Computed values

the reaction SiH2Cl2* → SiH2Cl* + Cl* on Co/Si-terminated CoSi(100) precovered with 1.3 iPr-amd per nm², 1.56 nm² cell, iPr-amd: N,N'-diisopropylacetamidinate
functional: RPBE//rev-vdW-DF2
remark: it may split as it lands; the barrier may be too high, as the path starts above the reactants' lowest state
Ea from the adsorbed reactant: 0.64 eV

reaction Sc(Me-amd)Cp2* → Sc(Me-amd)(Cp)* + (Cp)* on Al/Sc-terminated Al3Sc(111) precovered with 15.3 Al per nm², 2.03 nm² cell, Me-amd: N,N'-dimethylacetamidinate
functional: r2SCAN+rVV10//rev-vdW-DF2
remark: the same calculation in rev-vdW-DF2 missed its lab check on clean surfaces' barriers; the surface itself rearranges; the layer rearranges into a higher form than its reference, and a lower one may exist; the path may rise further; only an estimate, as no saddle converged
Ea from the adsorbed reactant: 0.95 eV
transition-state energy referenced to the vapor-phase reactant: 0.14 eV